Calculated properties

Crystal	Space group	Case	Method	Remark	Result
CH3 adsorbed on Al-terminated γ-TiAl(110) precovered with 8.8 Cl per nm²	-	1.37 nm² cell	r²SCAN+rVV10//rev-vdW-DF2	the same calculation in rev-vdW-DF2 missed its lab check on clean surfaces; the surface itself rearranges; the layer has a lower arrangement that the search missed; the search may have missed a lower arrangement of the layer; may include a further rebuilding of the surface; the layer is metastable; the slab's lower magnetic state isn't used	adsorption energy (negative if bound) -2.46 eV
the aqueous cleavage of the Si-N bond of Si(OH)3-N(SiH3)2 (a cluster model of silicon nitride) by acetic acid	-	3 further explicit waters, etchant at 1 mol/L, associative path	ωB97M-V/SMD//B3LYP-D4	this method missed its lab check; ωB97M-V's Si-N barriers are far below those from measured etch rates	Gibbs energy barrier at 25 °C (largest rise from the reactants or any minimum reached first) 80.5 kJ/mol; log10 of the Eyring rate per bond in s⁻¹ (25 °C, 1 mol/L of etchant) -1.3; log10 of the second-order Eyring rate constant per bond in L mol⁻¹ s⁻¹ (25 °C, dilute limit) -1.3
near-surface outward diffusion of atomic F in the Si-terminated Mo3Si(110) slab	-	10.3 F/nm² adlayer (7/cell), weakest-bound atom, 2.15–4.3 Å deep → subsurface ≤ 2.15 Å deep, most stable site of each range, rest on the surface	r²SCAN+rVV10 on rescaled rev-vdW-DF2 geometries	not checked against measurements	overall barrier (without zero-point energy) 0.26 eV
Si–Si bond of the Si cluster SiH2F–SiH3 oxidized by aqueous CH3C(O)OOH in the presence of HF	-	3 additional explicit water molecules, 1 M preassociated etchant, stepwise oxidation	PBE0-D3(BJ)/SMD//B3LYP-D4	this method missed its lab check; in ωB97M-V/SMD it lies below a neighboring minimum, so is no barrier from that side	Gibbs energy of the first transition state relative to the separated reactants (Si-O forms and H transfer, 25 °C) 26.4 kJ/mol
zinc-blende GaAs	F-43m	O on As's site next to interstitial H, net spin 1 μB at charge +1 and 0 μB at charge 0, in a metastable form at charge 0	HSE06	one charge is never the lowest (negative U); it has rearranged away from the named sites; such values missed their lab check	relaxation energy (charge 0, from the geometry of charge +1) 0.61 eV
cubic silicon carbide	No. 216	substitutional Sc on the Si site at the Si-core 30° Shockley partial, Burgers vector 1/6⟨112⟩, line along ⟨110⟩, glide plane (111), core structure: glide set, with its core atoms paired along the line, one defect per 12.3 Å of line	r2SCAN	this method missed its lab check in Si	binding energy to the dislocation (positive if they attract, Fermi level 0.49 eV above the valence band) 2.29 eV; binding energy to the dislocation (positive if they attract, Fermi level 1.72 eV above the valence band) 1.15 eV
baddeleyite-type hafnia	-	As(O) center, threefold-coordinated O site, charge state +5, As relaxed off-site into an interstitial–vacancy-like configuration, free-carrier scattering neglected, defect concentration 1×10²⁰ cm⁻³, directionally averaged	HSE06 (partly with r²SCAN force constants) + T-matrix and Boltzmann transport	the same calculation in r2SCAN missed its lab check on dopants that give free carriers; the defect's scattering is probably a little low; the host's anharmonic force constants fit less well than usual	reduction of the lattice thermal conductivity at 300 K 35 %; added thermal resistivity at 300 K 41 m K/kW
NH2/NH-terminated β-Si3N4(0001) with 6.0 NH2 nm⁻² and 6.0 NH nm⁻²	-	N atom (in C4H13N2Si; bonded to 2 H and Si; accepting an H bond from N) of the adsorbed product of the step N-SiH2(NHtBu)* + NH2 → N-SiH(NH2)(NHtBu)* + H (earlier: SiH2(NHtBu)2 binds at N-H and loses NHtBu as tBuNH2), surface coverage 0.67 nm⁻²	PBEsol ΔSCF on r²SCAN+rVV10 geometries	not checked against measurements; the product may have lower forms	core-level N 1s binding-energy shift (relative to N bonded to H, C and Si in gaseous SiH2(NHtBu)2) -0.90 eV
amorphous In-Ga-Zn oxide (In:Ga:Zn = 2:1:3)	-	O atom (bonded to 1 In and 3 Zn; 3.17 Å from the defect) at an O vacancy holding one H (charge +1; as H on metal; the missing O was bonded to 3 In and 1 Zn; nearest metals In at 2.0 Å, In at 2.1 Å, Zn at 2.5 Å, In at 2.6 Å and Zn at 3.2 Å)	HSE06 on r²SCAN geometries	such values missed their lab check; a learned potential made the glass	quadrupole coupling C_Q of ¹⁷O -2.68 MHz
amorphous SiO2 film on a β-Ga2O3(-201) substrate	-	O atom (bonded to 2 Si at 1.64 to 1.66 Å with an angle of 131°; 5.0 Å from the defect's centre; 1.5 Å into the amorphous SiO2 from the interface) at interstitial H (charge +1; 0.3 Å into the β-Ga2O3 from the interface) in a stack	r²SCAN ΔSCF on HSE06 geometries	atoms' shifts narrowly missed their lab check; one small model of the interface; a lower structure may be missing	core-level O 1s binding-energy shift (relative to the same atom without the defect) 0.29 eV
gaseous RhCp(PH3)	-	name: (cyclopentadienyl)(phosphine)rhodium	binary-encounter-Bethe (BEB) theory on G0W0 levels//ωB97X-D3(BJ)	not checked against measurements; a ground state's spin is unsure	peak total electron-impact ionization cross section 25.8 Å²; electron energy at the peak of the ionization cross section 68 eV
a-InGaZnO (In:Ga:Zn = 5:1:3)	-	In atom (bonded to 5 O; 2.53 Å from the defect) at interstitial H (charge -1; as a hydroxyl; nearest metals In at 2.5 Å, In at 2.6 Å, In at 2.6 Å, Ga at 2.7 Å and Zn at 3.0 Å)	r2SCAN	not checked against measurements; a learned potential made the glass; it may ionize in a larger cell; metals trap two of the electrons, and in HSE06 such forms are almost never as stable as charge +1; without the cell's charged background, about 0.2 eV higher per unit of positive charge; with the core hole its sign may differ	initial-state In 1s binding-energy shift (relative to its element's mean in the defect-free film) 0.04 eV; initial-state In 1s binding-energy shift (relative to the same atom without the defect) 0.09 eV
homogeneous gas-phase protolytic reaction between Sn(CH3)2I2 and HI producing Sn(CH3)I3 and CH4	-	-	PBE0-D3(BJ)//ωB97X-D3(BJ)	the same calculation in ωB97M-V missed its lab check on activation energies	activation enthalpy at 298 K (from separated reactants, singlet path) 94.6 kJ/mol
pristine Mo(110)	-	band of the skeletal bend at CH bonded to two C and O (mixed with the rock of CH3 bonded to C; one mode per cell) at the reacting site after the step AlMe2(OiPr) → AlMe(OiPr)* + Me*, slab model with a cell area of 1.1 nm²	r²SCAN+rVV10	not checked against measurements; the product may have lower forms	infrared intensity (per cell, field normal to the surface) 1.5 km/mol
dissociation of adsorbed N2H4 into 2 adsorbed NH2 on Ru(10-15) at a Cp precoverage of 1.8 nm⁻²	-	periodic surface cell of 1.69 square nanometres	RPBE//rev-vdW-DF2	the clean surface's cell may differ in width	energy of the transition state less that on the clean surface, both relative to the gas 0.48 eV
a single Al adatom at a B step (with a triangular microfacet), with Mn in every second site of its edge, of Al(111)	-	-	transition-state theory on r²SCAN+rVV10 with PBEsol's prefactor	this method missed its lab check on barriers; the added element's arrangement is assumed	rate per path of descending the step by exchange (25 °C) 2.5e+10 s⁻¹
cubic cobalt	No. 225	S at a vacancy trap site, ferromagnetic, S with 12 Co neighbors, vacancy formation included, S referenced to gas-phase S2	PBEsol on rescaled RPBE geometries	not checked against measurements; it has a very soft mode at the vacancy, so its vibrations are rough	solution energy (with zero-point energy from RPBE) -0.61 eV
low-density amorphous InGaZnO4 (5.53 g/cm³)	-	O atom (of a hydroxyl; neighbours Zn at 1.96 Å (which has 5 O), Ga at 2.10 Å (5 O), Zn at 2.40 Å (5 O); H at 0.973 Å; 0.97 Å from the defect) at interstitial H (charge +1; as a hydroxyl; nearest metals Zn at 2.4 Å, Ga at 2.7 Å, Zn at 2.8 Å, Ga at 2.8 Å and Zn at 2.9 Å)	LAK ΔSCF on r²SCAN geometries	a learned potential made the glass; without the cell's charged background, about 0.2 eV higher per unit of positive charge	core-level O 1s binding-energy shift (relative to its element's mean in the defect-free film) 1.01 eV
theta-aluminum oxide	No. 12	interstitial N diffusion, path: the lowest for long-range travel along one line, charge -1	r2SCAN	not checked against measurements	migration barrier 0.92 eV; migration volume (positive if pressure raises the barrier) -1.4 Å³; slope of the migration barrier with tensile biaxial strain in the (001) plane 72 meV/%; slope of the migration barrier with tensile strain under uniaxial stress along [100] 54 meV/%
amorphous SiO2 with 4.1 OH per nm²	-	etch step (*O)3SiF + Cl2(g) → (*O)2SiClF + *OCl (Cl2 breaking the Si-O back bond), at the Si that starts bonded to F at 1.59, O at 1.60, O at 1.63 and O at 1.63 Å, whose 1.63 Å bond breaks, 1.45 nm² cell	r²SCAN+rVV10	its electronic state is in doubt; one patch of a glass that a learned potential made; one site of one small amorphous model; the reference surface relaxed to a lower form; the surface is metastable, as it has a lower form	Si-Cl distance at the transition state (a bond that the reaction forms) 2.14 Å; O-Cl distance at the transition state (a bond that the reaction forms) 2.31 Å; Cl-Cl distance at the transition state (a bond that the reaction breaks) 2.59 Å; Si-O distance at the transition state (a bond that the reaction breaks) 2.18 Å
gas-phase conversion of Al(CH3)2Cl to Al(SiCl3)(CH3)Cl via silylation by Si2Cl6 with release of SiCl3CH3	-	-	transition-state theory with Eckart tunneling on PW6B95-D3(BJ)//ωB97X-D3(BJ)	not checked against measurements	log10 of the rate constant in cm³ molecule⁻¹ s⁻¹ (100 °C, high-pressure limit) -29.8; log10 of the rate constant in cm³ molecule⁻¹ s⁻¹ (200 °C, high-pressure limit) -26.9; log10 of the rate constant in cm³ molecule⁻¹ s⁻¹ (300 °C, high-pressure limit) -25.0; log10 of the rate constant in cm³ molecule⁻¹ s⁻¹ (400 °C, high-pressure limit) -23.6
V_O + F near the interface of m-HfO2(001) on amorphous SiO2	-	at a depth of 0.7 Å in monoclinic HfO2 from interface 1	r2SCAN	one site in one model; not checked against measurements	binding energy (positive if bound) relative to a free F atom (charge +1 before and after) 7.06 eV; binding energy (positive if bound) relative to a free F atom (Fermi level at the VBM of monoclinic HfO2) 3.92 eV; binding energy (positive if bound) relative to a free F atom (Fermi level at mid-gap of monoclinic HfO2) 6.22 eV
amorphous Ga2O3	-	Ga atom (bonded to 5 O; 3.66 Å from the defect) at an O vacancy (charge 0; the missing O was bonded to 3 Ga; nearest metals Ga at 1.4 Å, Ga at 1.7 Å, Ga at 2.3 Å, Ga at 3.0 Å and Ga at 3.6 Å)	r2SCAN	such values missed their lab check; a learned potential made the glass	quadrupole coupling C_Q of ⁷¹Ga 19.8 MHz; field-gradient asymmetry η 0.55
clean iridium (111) surface	-	ordered monolayer of the thiol C11H24S (R-SH → RS* + ½ H2, R = undecyl), coverage 3.93 molecules nm⁻², 1 per surface cell	BEEF-vdW on rev-vdW-DF2 geometries	not checked against measurements	work function of the uncoated surface 5.72 eV
clean germanium (100) surface with p(2×2) dimer buckling	-	band of the Mo-O stretch of O bonded to Mo (one mode per cell) at the reacting site after the step MoO2Cl2 → MoO2Cl* + Cl*, slab model with a cell area of 1.3 nm²	rev-vdW-DF2	the product may have lower forms	mean length of the stretching bonds 1.697 Å
zincblende boron arsenide	-	Mn(B) center, most stable configuration of each charge state	DD-r²SCAN	not checked against measurements	lowest principal value of the elastic dipole (positive if it expands the crystal) (charge +1, Fermi level at the valence band top) 11.0 eV; middle principal value of the elastic dipole (positive if it expands the crystal) (charge +1, Fermi level at the valence band top) 11.5 eV; highest principal value of the elastic dipole (positive if it expands the crystal) (charge +1, Fermi level at the valence band top) 21.4 eV
c-indium(III) oxide	-	Co(In) center, charge -1, spin 3/2, on the In site with 6 O at a mean 2.19 Å, about C2 symmetry, nucleus: In with 6 O at 2.15 to 2.21 Å, 3.33 Å from the atom with the most spin, mean of 2 alike	DD-PBE0 on HSE06 geometries	the isotropic part lacks core polarization	isotropic ¹¹⁵In hyperfine coupling a -7.00 MHz; axial ¹¹⁵In hyperfine coupling b (A∥ = a + 2b) 0.32 MHz
hydroxylated wurtzite ZnO(0001) (5.6 bridging OH/nm²)	-	C atom (in C5H14NOSn; bonded to 3 H and C; one of 2 alike) of the adsorbed product of the step O-Sn(iPr)(NMe2)2* + H2O → O-Sn(iPr)(NMe2)(OH)* + HNMe2 (earlier: Sn(iPr)(NMe2)3 binds at O-H and loses NMe2 as HNMe2), surface coverage 0.92 nm⁻²	r²SCAN+rVV10	the slab has an unscreened polarization field; the product may have lower forms	shortest bond length C-H 1.09 Å; longest bond length C-H 1.10 Å; bond length C-C 1.53 Å; height above the adsorbate-free surface's top heavy atom 4.0 Å
Sc,V co-doped antipolar orthorhombic Pbca Hf0.5Zr0.5O2 with 9.38% Sc and 9.38% V on the cation sites	-	zero stress, one Hf13Zr13Sc3V3O64 special quasirandom structure (SQS)	r2SCAN	not checked against measurements	shortest edge of the pseudocubic cell 4.983 Å; middle edge of the pseudocubic cell 5.054 Å; longest edge of the pseudocubic cell 5.215 Å
CHC adsorbed on Al/Cu-terminated η2-CuAl(001) (axes b < c < a)	-	-	rev-vdW-DF2	-	net Bader charge on the adsorbate -1.06 e; work function change on adsorption (one adsorbate per 1.23 nm²) -0.10 eV; highest harmonic wavenumber of the adsorbate 3254 cm-1
Cu-decorated coherent Rh(111)/Ru(0001) interface	-	1 solute per 0.75 nm², 1:1 surface unit cell match, twist angle 0°, Ru strain -0.6% and -0.6%	r2SCAN	this method missed its lab check; an idealized interface, with no sites tried inside the Ru; the host has moments that may be an artifact; the conductor would break within itself first	Rice-Wang change in the work of separation per solute atom (negative if embrittling) (solute on the Ru fracture surface) 0.25 eV; change in the work of separation per area (solute on the Ru fracture surface) 0.05 J/m²
thermal ALD of Ni on Ni(111) from Ni(EtCp)2, then NH3, then H2	-	doses: 10 Pa for 2 s then 100 Pa for 10 s then 100 Pa for 10 s, with 5 s purges	a mean-field microkinetic model on optB88-vdW//rev-vdW-DF2 (worse than guessing on published processes)	this model missed its lab check; the model has no sink for the precursor's carbon, so any that stays limits growth; no growth of Ni, with solid C favoured; that may be false, as this functional puts deposition too far uphill	net Ni growth per cycle (100 °C) 0.0062 atoms/nm²; net Ni growth per cycle (300 °C) 0.00 atoms/nm²